First-principles data

According to revTPSS, antifluorite Na2S (Fm-3m) has a c$_{33}$ of 53.5 GPa, a c$_{44}$ of 17.1 GPa and a c$_{66}$ of 17.1 GPa. In experiments on it, the C44 is 21.3 GPa (antifluorite).